DFT results

## tetragonal BaPd2GeAs (I4/mmm, no. 139), (100) slab, 6.6 Å film
PET-OMAD-S (machine-learned potential) results
specific surface energy: 0.93 J/m^2

## trigonal YInSnBr6 (P312, no. 149), neutral tin self-interstitial, 27-atom cell
DSH results
calculated largest gap near EF: 2.951 eV
calculated gap between the highest occupied and lowest unoccupied levels: 2.951 eV

## gamma-Ti3O5, bismuth substitutional on titanium (site 1 of 2), 1 in 12
HSE06 hybrid DFT results
remark: doubtful: the run may have ended in a false, metastable or unconverged electronic or spin state
substitution energy E_sub: 6.02 eV

## cubic IrCoGe2 (Fm-3m, no. 225), (110) slab, 6.3 Å film
DFT-LDA results
D(E) averaged from about 0.2 eV below to about 0.2 eV above EF: 0.821 states/eV per atom
spin polarization near the Fermi level: -3.52 %
maximum site-projected spin moment: 0.286 μB

## VMnCoSi (F-43m), (110) surface, 7.9 Å film
r2SCAN meta-GGA results
remark: doubtful: it includes the strain energy of another functional's geometry
specific surface energy: 2.53 J/m^2

## orthorhombic PdNiPtSi2 (Pmc21, no. 26)
HSE06 hybrid DFT results
average volume per atom: 13.2 Å3/atom

## trigonal CaYNi2As2 (P-3m1, no. 164), zirconium substitutional on calcium, 1 in 4
r2SCAN+SOC results
D(E) averaged from about 0.4 eV below to about 0.4 eV above EF: 0.446 states/eV per atom

## BeSe, arsenic substitutional on selenium in a sheet, 3.12% As
DFT (PBEsol) results
remark: doubtful
work function: 5.40 eV

## Ca2ZrSnP2N2 (P2/m)
DFT (PBEsol) results
remark: doubtful: the cell and its end members may not have kept one structure
ΔH_mix relative to Ca2ZrSnN4 (P2/m) and Ca2ZrSnP4 (P2/m): 316.2 meV/atom

## rhombohedral Hf6O (R-3, no. 148), neutral missing hafnium atom, 28-atom cell, O-rich
SevenNet-0 (machine-learned potential) results
defect formation enthalpy ΔHf: 0.90 eV

## Be6Mn8Si6O24SeS (P23)
r2SCAN meta-GGA results
remark: not the ground state
net spin moment: 0.87 Bohr magnetons per atom

## tetragonal LaMnFeSi2 (I-4m2, no. 119), (100) slab, 4.0 Å film
r2SCAN meta-GGA results
D(E) averaged from about 0.2 eV below to about 0.2 eV above EF: 0.388 states/eV per atom
spin polarization near the Fermi level: 59.56 %
maximum site-projected spin moment: 3.852 μB

## tetragonal AuCu2AlS4 (I-42m, no. 121), neutral sulfur on the gold site, 32-atom cell
PBEsol+DMFT results
largest screened d-shell local moment in the paramagnetic phase: 0.019 μB
maximum equal-time d-shell moment: 0.380 μB

## trigonal LaLuO3 (P3m1, no. 156), (11-20) slab, 3.7 Å film
r2SCAN meta-GGA results
average nearest-neighbor distance ⟨dNN⟩: 2.151 Å
height difference between the highest and lowest nuclei in the film: 2.582 Å
shortest nearest-neighbor distance: 2.110 Å

## rhombohedral ordered MgAl0.5Ga1.5O4 (R-3m, no. 166)
SevenNet-l3i5 (machine-learned potential) results
average volume per atom: 10.5 Å3/atom

## PtNi2B (Cmcm), (001) surface, 10.5 Å film
r2SCAN meta-GGA results
average nearest-neighbor distance ⟨dNN⟩: 2.052 Å
height difference between the highest and lowest nuclei in the film: 9.333 Å
shortest nearest-neighbor distance: 1.972 Å

## monoclinic ordered Al0.5In0.5As0.25Sb0.75 (C2, no. 5)
MACE-MPA-0 (machine-learned potential) results
shear modulus (VRH average): 21.46 GPa
modulus of elasticity (Hill average): 56.02 GPa
highest Gamma-point phonon wavenumber of the calculated cell: 310.5 1/cm
ΔH_mix relative to In4AsSb3 (I-42m) and Al4AsSb3 (I-42m): -0.597 meV/atom
isotropic Poisson ratio (VRH): 0.305
empirical-model Hv: 3.241 GPa

## triclinic ordered ZnS0.125Se0.875 (P1, no. 1), neutral missing zinc atom (site 4 of 6), 32-atom cell
HSE06 hybrid DFT results
remark: doubtful: the moment doesn't fit the electron count, so bands are partly filled on this k-mesh
calculated largest gap near EF: 2.288 eV
calculated gap between the highest occupied and lowest unoccupied levels: 0.000 eV
total spin magnetic moment of the cell: 0.765 μB
maximum site-projected spin moment: 0.262 μB

## tetragonal ordered Ge0.375Si0.625 (I-42m, no. 121)
HSE06 hybrid DFT results
calculated largest gap near EF: 1.107 eV
calculated gap between the highest occupied and lowest unoccupied levels: 1.107 eV

## monoclinic Ca3Hg2As3P (Cm, no. 8)
r2SCAN meta-GGA results
D(E) averaged from about 0.4 eV below to about 0.4 eV above EF: 0.087 states/eV per atom
ΔH_mix relative to Ca3Hg2As4 (C2/m) and Ca3Hg2P4 (C2/m): 7.342 meV/atom

## triclinic LiLuSeS (P1, no. 1)
HISS results
remark: doubtful
electron band mass: 0.40 m_0

## Zr6CoAs2 (P31m), neutral Co interstitial, 27-atom cell
DFT (PBEsol) results
D(E) averaged from about 0.4 eV below to about 0.4 eV above EF: 0.805 states/eV per atom

## tetragonal KTlTe2 (I4/mcm, no. 140)
PET-OMat-S (machine-learned potential) results
shear modulus (VRH average): 3.17 GPa
modulus of elasticity (Hill average): 8.89 GPa
elastic constant C11: 22.68 GPa
elastic constant C12: 11.97 GPa
elastic constant C13: 8.10 GPa
elastic constant C33: 35.13 GPa

## Ca3As2P (P-62m), neutral Ca vacancy (site 2 of 2), 36-atom cell
DFT (PBEsol) results
D(E) averaged from about 0.4 eV below to about 0.4 eV above EF: 0.270 states/eV per atom

## monoclinic BaSiSe3 (C2/m, no. 12), (001) slab, 16.0 Å film
rev-vdW-DF2 results
CBM depth below vacuum: 2.87 eV

## 4H-BaRuO3, iron substitutional on ruthenium, 1 in 8
r2SCAN meta-GGA results
remark: doubtful: the cells may be in different spin or electronic states, so their differences needn't come from the stated change
D(E) averaged from about 0.4 eV below to about 0.4 eV above EF: 0.301 states/eV per atom

## Mg2IrSi2 (P4/mbm)
DFT (PBEsol) results
unit-cell edge length a: 6.201 Å
cell length c: 4.158 Å

## YBiV2O8 (I-4m2)
DFT (PBEsol) results
incompressibility: 129 GPa

## orthorhombic PdAu2In6 (Immm, no. 71)
DFT (PBEsol) results
D(E) averaged from about 0.2 eV below to about 0.2 eV above EF: 0.320 states/eV per atom
shear modulus (VRH average): 29.29 GPa
modulus of elasticity (Hill average): 78.12 GPa
isotropic Poisson ratio (VRH): 0.333
longitudinal sound velocity vl (polycrystalline): 3.475 km s⁻¹
S-wave velocity of the polycrystalline material: 1.737 km s⁻¹

## Au2Cu3 (R-3m), neutral Au vacancy, 35-atom cell, Cu-rich
r2SCAN+SOC results
remark: doubtful: it includes the strain energy of another functional's geometry
defect formation enthalpy ΔHf: 1.41 eV

## tetragonal TiRh5Zn2 (I4/mmm, no. 139)
HSE06 hybrid DFT results
calculated band gap Eg: 0.00 eV

## trigonal IrCo8Ni3 (P3m1, no. 156)
r2SCAN meta-GGA results
formation energy per atom: 0.03 eV atom⁻¹